Calculated properties

According to DFT-PBEsol, D03 Mg₃Y has a bulk modulus of 43 GPa.
According to PET-OMAD-S (machine-learned potential), WMoPt₂ in I4/mmm, No. 139 has a bulk modulus of 294 GPa.
At the SevenNet-l3i5 (machine-learned potential) level, Lu₂Ni₂Ga in Immm, No. 71 shows a bulk modulus of 102 GPa.
According to DFT-PBEsol, La₂PtSi₃ in Imm2, No. 44 has a bulk modulus of 105 GPa.